1. zircon (ZrSiO4), point defect Sb(Si): DFT (r2SCAN) (remark: this charge state isn't settled) distance from the Sb atom to its nearest neighbour, O (charge -3) 2.00 Å, displacement of the Sb atom from the lattice site (charge -3) 0.68 Å